{"compound": "RbMgInTe2", "space_group": "Cmme, orthorhombic", "method": "AM05", "enthalpy of formation [eV per atom]": -0.58}
{"compound": "B6NP4As", "space_group": "P3m1, trigonal", "method": "r2SCAN meta-GGA", "enthalpy of formation [eV per atom]": -0.27}
{"compound": "TaTiCo2", "space_group": "P21/m", "method": "DFT (PBEsol)", "enthalpy of formation [eV per atom]": -0.32}
{"compound": "Ca2LaYGa4Si4", "space_group": "C2/m, monoclinic", "method": "HSE06 hybrid DFT", "enthalpy of formation [eV per atom]": -0.58}
{"compound": "TaMn4PtC2", "space_group": "Immm, orthorhombic", "method": "r2SCAN meta-GGA", "remark": "doubtful: it includes the strain energy of another functional's geometry", "enthalpy of formation [eV per atom]": -0.05}
{"compound": "InGaS3", "space_group": "R3m", "method": "RPA@r2SCAN", "enthalpy of formation [eV per atom]": -0.75}
{"compound": "Pb3Hg5S8", "space_group": "P3m1, trigonal", "method": "r2SCAN meta-GGA", "remark": "doubtful", "enthalpy of formation [eV per atom]": -0.28}
{"compound": "WCu2Co", "space_group": "R-3m", "method": "DFT (PBEsol)", "enthalpy of formation [eV per atom]": 0.36}